{"formula": "monoclinic HfO₂(1̄11) fluorinated to 18.3 F atoms/nm²", "case": "surface F atom (bonded to Hf; 0.5 Å below the adsorbate-free surface's top heavy atom) beside intact adsorbed ZnEt2, adsorbed at an areal density of 0.76/nm²", "xc": "HSE06 ΔSCF on r²SCAN+rVV10 geometries", "remark": "its lab check passed, but had no case like this; the surface is metastable, as it has a lower form; a bond of the surface opens", "EB(F 1s) (adsorbate-free surface E_vac = 0, calibrated to one experimental line) [eV]": 691.10}